Calculated properties

We ran rev-vdW-DF2 on the band of the rock of CH3 bonded to N (the highest in wavenumber of 3 such; 3 modes per cell) at the reacting site after the step O-SiMe3* + Sn(NMe2)4 → O-Sn(NMe2)3* + SiMe3(NMe2) (earlier: SiMe3(NMe2) binds at O-H and loses NMe2 as HNMe2) on α-cristobalite SiO2(101) with 4.9 single silanols per nm² (1.6 nm² cell) (remark: such values missed their lab check in r2SCAN+rVV10; the product may have lower forms) and found that its harmonic wavenumber (intensity-weighted mean) is 1215 cm-1.